| Formula | Space group | Method | Remark | Result |
|---|---|---|---|---|
| Mg2Ga2(CN2)5 | P-1 | r2SCANh | without LO-TO splitting | highest zone-center phonon frequency 2342 cm⁻¹ |
| FeInF5 | C2/c, no. 15 | r2SCAN+U | - | volume 13.9 Å³ per atom |
| CuZnS2 | R3m, no. 160 | DFT-r2SCAN | - | formation energy -0.61 eV per atom |
| K4Pt | P4/mcc, no. 124 | r2SCAN+rVV10 | - | density 2.39 g/cm³; cohesive energy 1.89 eV/atom; states at Fermi level 0.49 per eV per atom |